trigonal CoGa4N5 in P3m1, No. 156 was studied in r²SCAN (remark: the magnetic order is undecided), where its net magnetization equals 0.00 μB/atom.

Within r²SCAN, the (100) face of B19 WIr is found to have a γ_surf of 2.84 J/m².

monoclinic CaLa4O6 in C2/m, No. 12 was studied in r²SCAN, where its volume equals 16.8 Å³ per atom.

cubic Au3Sn in Pm-3m, No. 221 was studied in r²SCAN, where its net magnetization equals 0.00 μB/atom.

cubic K8NbMo7O24 in Pm-3m, No. 221 was studied in r²SCAN, where its ΔR between polarizations at 633 nm equals 0 points, its avg. imaginary dielectric constant from band-to-band transitions (800–2500 nm) equals 0.8, its average C_abs/V of a small sphere in water (λ = 700–1350 nm) equals 45.3 μm² per μm³ and its average C_abs/V of a small sphere in water (λ = 400–700 nm) equals 5.2 μm² per μm³.

Within r²SCAN, orthorhombic IrOs2Te6 in Pbca, No. 61 is found to have a bulk modulus K of 132 GPa.

monoclinic AgZn2AuO4 in C2/m, No. 12 (temperature: 300) was studied in r²SCAN, where its lattice thermal conductivity along the most conductive direction at 300 K (BTE, r2SCAN) equals 26.90 W/m·K, its average lattice thermal conductivity κL at 300 K without isotope scattering (Boltzmann transport equation, r2SCAN) equals 16.21 W/m·K, its four-phonon contribution to the total scattering rate of heat-carrying phonons at 300 K (BTE, r2SCAN) equals 14.2 %, its phonon MFP at 50% of cumulative κL at 300 K from the Boltzmann transport equation with r2SCAN equals 32.2 nm, its r2SCAN phonon thermal conductivity in the a direction at 300 K from Boltzmann transport theory equals 10.25 W/m·K and its component of the lattice thermal conductivity tensor along b at 300 K (DFT-r2SCAN, BTE) equals 26.90 W/m·K.

The (105) surface of Ti3Mo5Rh2 in P4/mmm was studied in r²SCAN, where its work function equals 4.45 eV.

Within r2SCAN+D4, the (001) face of orthorhombic GeS is found to have a γ_surf of 0.26 J/m².

Within r²SCAN, the (0001) face of rhombohedral BaSr3In6Ga2Ge15 in R3, No. 146 (remark: may be polar) is found to have a γ_surf of 0.76 J/m².

Y3MgAs3Te in I-43m was studied in r²SCAN, where its crystallographic density Dx equals 5.30 g/cm3, its formation energy with respect to competing phases equals 61 meV per atom and its atomization energy per atom equals 4.69 eV per atom.

Within r2SCANh, CdGa18P18S in R3 (no spin) is found to have a volume of 20.4 Å³ per atom.

CsBa2GaTe4 in Pnma (temperature: 300) was studied in Boltzmann equation in r2SCAN+rVV10, where its average lattice thermal conductivity at 300 K from the Boltzmann transport equation with r2SCAN equals 0.29 W/m·K, its r2SCAN BTE phonon thermal conductivity κph in the direction of poorest heat conduction at 300 K equals 0.27 W/m·K, its κph anisotropy ratio (max/min, 300 K, r2SCAN-BTE) equals 1.22, its mode-averaged phonon linewidth normalized by frequency at 300 K in r2SCAN with van der Waals corrections equals 6.5 % and its wave-like tunneling fraction of the lattice thermal conductivity at 300 K from r2SCAN with van der Waals corrections equals 55 %.

Within r2SCAN+rVV10, the (010) surface of LiPtSbS3 in P212121 is found to have an ionization energy of 5.06 eV.

Within r²SCAN, orthorhombic LiAs3O8 in Cmmm, No. 65 is found to have a shear modulus of 118 GPa and a Young's modulus (Y) of 291 GPa.

trigonal LiCrV2S4 in P3m1, No. 156 was studied in r²SCAN (remark: the magnetic order is undecided), where its net magnetization equals 0.00 μB/atom.